First-principles data

According to vdW-DF2, Si(nPr)(OMe)3 adsorbed on bare TiN(100) (adsorbed without dissociation, 0.56/nm²) (remark: the same calculation in r2SCAN+rVV10 missed its lab check) has an adsorption energy (negative if bound) of -1.45 eV. At the harmonic transition-state theory on r2SCAN+rVV10//rev-vdW-DF2 level, the step in which adsorbed CH2CHCHCH2 and adsorbed O react to give adsorbed CH2CHCHCH and adsorbed OH on Ru(0001) (remark: the same calculation in rev-vdW-DF2 missed its lab check on barriers) shows a 200 °C forward rate constant per site at unit coverages, log10(k/s⁻¹) of -2.3, a 300 °C forward rate constant per site at unit coverages, log10(k/s⁻¹) of 0.5, a 400 °C forward rate constant per site at unit coverages, log10(k/s⁻¹) of 2.4 and a log10 of the reverse rate constant in s⁻¹ at 300 °C, per site at unit coverages of 4.1.